First-principles data

With DFT (PBEsol), we obtain for the InSn3 (11-20) surface [#187] (9.9 Å film) (remark: doubtful: the k-mesh, or the interpolation on it, may be too coarse) an electronic DOS in a window of about ±0.2 eV centered on the Fermi energy of 0.486 states/eV per atom.
With DFT (r2SCAN), we obtain for the Ta4Rh5In (110) surface [#123] (8.1 Å film) an electronic DOS in a window of about ±0.2 eV centered on the Fermi energy of 0.800 states/eV per atom.
Calculations on a (100) thin film of Ca2CuFeO3S (about 8 Å thick, with Co for the outermost Fe) with hybrid DFT (HSE06) (remark: doubtful) yield an electronic DOS in a window of about ±0.2 eV centered on the Fermi energy of 0.079 states/eV per atom.
With hybrid DFT (HSE06), we obtain for the Pd3CuIn2 (101) surface [#123] (9.2 Å film) an electronic DOS in a window of about ±0.2 eV centered on the Fermi energy of 0.335 states/eV per atom.
Calculations on an atomically thin sheet of TaPtTe5 [#63] (2 layers) with r²SCAN+D3(BJ) yield an electronic DOS in a window of about ±0.2 eV centered on the Fermi energy of 0.237 states/eV per atom.
With PBEsol+U, we obtain for a (11-20) film of La2PdCuO6 (about 8 Å thick) an electronic DOS in a window of about ±0.2 eV centered on the Fermi energy of 0.326 states/eV per atom, a spin polarization near the Fermi level of 14.11 % and a maximum spin magnetic moment on a single atom of 0.359 μ_B.
With N12, we obtain for the BaSrPtSi (11-20) surface [#160] (10.7 Å film) an electronic DOS in a window of about ±0.2 eV centered on the Fermi energy of 0.841 states/eV per atom.
Calculations on the Sr2Ag (010) surface [#12] (8.6 Å film) with rev-vdW-DF2 yield an electronic DOS in a window of about ±0.2 eV centered on the Fermi energy of 0.753 states/eV per atom.